When C hopping along C(for Si²⁺)-O-Si²⁺ at a Si(001)/SiO2 interface, model A (across 7: Si-O-Si 138°) at -3.5% strain is calculated with HSE06 (VASP, on relaxed structures, arrangements: 3), the ΔE_f referenced to the same atom in the Si crystal is -0.29 eV and the total-energy change for the migration step is 2.94 eV.

When Si hopping along O-Si⁴⁺-O at a Si(001)/SiO2 interface, model A (around 21: Si-O-Si 144° and 139°) is calculated with PET-MAD (a learned potential), the ΔE_f referenced to the same atom in the Si crystal is 4.18 eV and the total-energy change for the migration step is 0.504 eV.

When the Si³⁺–Si³⁺–O jump of Ge in a-SiO₂ with one V_O (entry 6, 2.32 Å Si–Si bond, 155° Si–O–Si angle) is calculated with PET-MAD (a learned potential), the ΔE_f referenced to the same atom in the Si crystal is 3.16 eV and the total-energy change for the migration step is 0.541 eV.